First-principles data

With r2SCAN meta-GGA, we obtain for orthorhombic BiAuCs2 in Cmcm, no. 63 a m_e* of 0.23 mₑ. With r2SCAN+D3(BJ), we obtain for orthorhombic C2Cl4N3As in Cmcm, no. 63 a m_e* of 1.44 mₑ. With rVV10, we obtain for monoclinic SiF4 in C2/c, no. 15 (+2% biaxial strain parallel to (001), zero out-of-plane strain) a m_e* of 0.63 mₑ. Calculations on orthorhombic Ga2BPAs2 in Imm2, no. 44 ((001) in-plane biaxial strain of +1%) with r2SCAN meta-GGA yield a m_e* of 0.30 mₑ. Calculations on monoclinic TiCsSe2 in C2/c, no. 15 (-3% biaxial strain parallel to (100), zero out-of-plane strain) with HSE06 hybrid DFT yield a m_e* of 1.76 mₑ. Calculations on tetragonal SnMgO3 in P4mm, no. 99 (lattice fixed to that of MgTiO3) with rev-vdW-DF2 yield a m_e* of 0.24 mₑ. Calculations on boron subarsenide (B6As) (+0.75% shear, axes [0001] and [11-20]) with DFT-LDA (remark: doubtful) yield a m_e* of 0.34 mₑ. With DFT (PBEsol), we obtain for Zn2Ge3O8 in C2/m a m_e* of 0.26 mₑ. With HSE06 hybrid DFT, we obtain for tetragonal TaNaF6 in P4_2/mcm, no. 132 (remark: doubtful) a m_e* of 6.39 mₑ. Calculations on tetragonal TiCdK2O4 in I-4, no. 82 (+3.38% shear, axes [001] and [110]) with DFT (PBEsol) yield a m_e* of 0.67 mₑ. Calculations on orthorhombic TiBr2I2 in Cmmm, no. 65 (+5.4% shear, axes [001] and [100]) with SCAN (remark: doubtful) yield a m_e* of 0.63 mₑ. With r2SCAN meta-GGA, we obtain for rhombohedral RuSn2TiBa4O12 in R-3m, no. 166 (remark: doubtful) a m_e* of 3.95 mₑ. Calculations on orthorhombic GaAlS2Se in Cmc2_1, no. 36 with vdW-DF-cx (remark: doubtful) yield a m_e* of 0.42 mₑ. Calculations on tetragonal PbSr4O5 in I4/mmm, no. 139 with TASK yield a m_e* of 0.26 mₑ. With DFT (PBEsol), we obtain for Mg3S2Te in P63mc a m_e* of 0.24 mₑ. Calculations on orthorhombic KRbC2O2 in Cmcm, no. 63 (ε_[010] = +1.5%, uniaxial) with TASK yield a m_e* of 0.73 mₑ. With TASK, we obtain for orthorhombic Al4GaAsSb4 in Imm2, no. 44 (at 2 gigapascals) (remark: doubtful) a m_e* of 0.21 mₑ. Calculations on orthorhombic HgSrGeSe4 in Ama2, no. 40 (at 3 gigapascals) with r2SCAN meta-GGA yield a m_e* of 0.44 mₑ. With DFT-LDA, we obtain for tetragonal ZnCd2Mg3Te6 in P-4m2, no. 115 a m_e* of 0.12 mₑ. With r2SCAN+rVV10, we obtain for triclinic C4H24Cl2N8NiO8Se4 in P-1, no. 2 (lattice fixed to that of C4H24Cl2N8NiO8S4) (remark: doubtful) a m_e* of 2.01 mₑ. Calculations on YTaN2O in P4mm with DFT (PBEsol) (remark: doubtful: it relaxed to a cell whose proportions differ from the given one's by over 8%) yield a m_e* of 0.22 mₑ. With AM05, we obtain for monoclinic B4SbAsP2 in Pm, no. 6 (+3% shear, axes [010] and [001]) (remark: doubtful: the gap is so narrow that the bands may be inverted) a m_e* of 0.31 mₑ. With DFT (PBEsol), we obtain for trigonal Al2In4P5As in P3m1, no. 156 ((0001) in-plane biaxial strain of -0.8%) a m_e* of 0.08 mₑ. Calculations on tetragonal Al4InAs4Sb in I-4m2, no. 119 (+2.4% biaxial strain parallel to (001), zero out-of-plane strain) with TASK yield a m_e* of 0.16 mₑ. With MGGAC, we obtain for Ag2CdGeS2Se2 in Fmm2 a m_e* of 0.17 mₑ. With r2SCAN meta-GGA, we obtain for tetragonal AlCuSeS in P-4, no. 81 a m_e* of 0.20 mₑ. Calculations on fluorite CaF2 (ε_[111] = -0.5%, uniaxial) with WC yield a m_e* of 0.55 mₑ. Calculations on LiIrSi2O6 in R3 with DFT-LDA yield a m_e* of 1.08 mₑ. With DFT (PBEsol), we obtain for Zn3Si2GeP6 in C2 a m_e* of 0.20 mₑ. Calculations on monoclinic C9H10N2 in P2_1, no. 4 with r2SCAN+D3(BJ) yield a m_e* of 1.36 mₑ. With r2SCAN meta-GGA, we obtain for triclinic AlScAg2STe3 in P1, no. 1 a m_e* of 0.77 mₑ. Calculations on cubic VRbN2 in Fd-3m, no. 227 (lattice fixed to that of CsVN2) with DFT-LDA yield a m_e* of 0.19 mₑ.